Calculated properties

## Ga2PAs in P-4m2
r2SCAN results
remark: doubtful
electron band mass: 0.09 m_e

## Al4PAs3 in Amm2
LDA results
electron band mass: 0.36 m_e

## Zn7S6Se in R3m
LDA results
electron band mass: 0.15 m_e

## GeHf5N8 in I-4
PBE results
electron band mass: 0.68 m_e

## Al2ScInSb4 in Pmm2
revPBE results
electron band mass: 0.20 m_e

## Al3InO6 in R3, (10-10) plane strained biaxially by +1.5%, remaining dimensions unchanged
PBE results
electron band mass: 0.33 m_e

## Sn3SiO8 in R-3, +1% uniaxial strain along [11-20]
mBJ results
electron band mass: 0.25 m_e

## Pb4Se3Te in P4mm
LDA results
remark: doubtful: the gap is so narrow that the bands may be inverted
electron band mass: 0.36 m_e

## GaSi2VO8 in I-4m2
LDA results
electron band mass: 2.00 m_e

## Cu2Al2Se3Te in C2
PBEsol results
electron band mass: 0.11 m_e

## BaTeF6 in Fdd2
PBEsol results
electron band mass: 3.42 m_e

## Ti2SnPb3O9 in Cmmm, at a pressure of 1.5 GPa
PBEsol results
remark: doubtful
electron band mass: 1.17 m_e